{"formula": "1T-NbTe2", "case": "pressure: 2 GPa", "xc": "optB88-vdW", "density of states within about 0.2 eV of the Fermi level [states/eV per atom]": 0.698, "mean Fermi velocity [10⁵ m/s]": 4.127}
{"formula": "HgPbSn2Te4", "sg": "P2/m", "xc": "DFT-LDA", "density of states within about 0.2 eV of the Fermi level [states/eV per atom]": 0.314}
{"formula": "Cu2ZnPbS2Se2", "sg": "Fmm2", "xc": "DFT (PBEsol)", "density of states within about 0.2 eV of the Fermi level [states/eV per atom]": 0.301, "shear modulus (Hill average) [GPa]": 21.87, "Young's modulus (Hill average) [GPa]": 59.19, "Poisson's ratio (Hill average)": 0.353, "longitudinal speed of sound in a polycrystal [km/s]": 4.025, "transverse speed of sound in a polycrystal [km/s]": 1.918}
{"formula": "Ti4TaIr3", "sg": "I4/mmm", "xc": "LAK", "density of states within about 0.2 eV of the Fermi level [states/eV per atom]": 0.405}
{"formula": "MgMoRh2", "sg": "P4/mmm", "xc": "DFT (PBEsol)", "density of states within about 0.2 eV of the Fermi level [states/eV per atom]": 0.697, "shear modulus (Hill average) [GPa]": 98.95, "Young's modulus (Hill average) [GPa]": 250.6, "elastic constant C11 [GPa]": 357.8, "elastic constant C12 [GPa]": 84.43, "elastic constant C13 [GPa]": 131.3}
{"formula": "Zn3Al2", "sg": "I4/mmm", "xc": "r2SCAN-L", "density of states within about 0.2 eV of the Fermi level [states/eV per atom]": 0.275}
{"formula": "Au3BiS4", "sg": "I-42m", "xc": "DFT (PBEsol)", "density of states within about 0.2 eV of the Fermi level [states/eV per atom]": 0.608, "shear modulus (Hill average) [GPa]": 9.12, "Young's modulus (Hill average) [GPa]": 26.32, "elastic constant C11 [GPa]": 83.98, "elastic constant C12 [GPa]": 76.05, "elastic constant C13 [GPa]": 73.27}
{"formula": "NiS2", "sg": "P-3m1", "case": "on the lattice of NiSe2", "xc": "hybrid DFT (HSE06)", "density of states within about 0.2 eV of the Fermi level [states/eV per atom]": 0.321, "mean Fermi velocity [10⁵ m/s]": 3.186}
{"formula": "HfNb2Mo3", "sg": "Cmmm", "xc": "DFT (PBEsol)", "density of states within about 0.2 eV of the Fermi level [states/eV per atom]": 0.897, "shear modulus (Hill average) [GPa]": 68.25, "Young's modulus (Hill average) [GPa]": 184.5, "Drude plasma energy (mean over directions) [eV]": 7.424, "resistivity times mean free path, ρλ (mean over directions) [10⁻¹⁶ Ω m²]": 6.176, "Poisson's ratio (Hill average)": 0.352}
{"formula": "BaPdInAl2", "sg": "I4mm", "xc": "SG4", "density of states within about 0.2 eV of the Fermi level [states/eV per atom]": 0.526}
{"formula": "NaZr2BiTe2", "sg": "R-3m", "xc": "TPSS", "density of states within about 0.2 eV of the Fermi level [states/eV per atom]": 0.410}
{"formula": "TaNbAsBi", "sg": "Pc", "xc": "WC", "density of states within about 0.2 eV of the Fermi level [states/eV per atom]": 0.239}
{"formula": "Nb2PtPd", "sg": "I4/mmm", "case": "in the Nb2PtNi lattice", "xc": "hybrid DFT (HSE06)", "density of states within about 0.2 eV of the Fermi level [states/eV per atom]": 0.509, "mean Fermi velocity [10⁵ m/s]": 6.738}
{"formula": "TaAl", "sg": "Cmmm", "xc": "WC+SOC", "density of states within about 0.2 eV of the Fermi level [states/eV per atom]": 0.345, "mean Fermi velocity [10⁵ m/s]": 5.627}
{"formula": "shandite-type Ni3In2Se2", "case": "pressure: 8 GPa", "xc": "DFT (r2SCAN)", "density of states within about 0.2 eV of the Fermi level [states/eV per atom]": 0.475}
{"formula": "Ba2SrIn2", "sg": "P-3m1", "xc": "DFT-LDA", "density of states within about 0.2 eV of the Fermi level [states/eV per atom]": 0.844}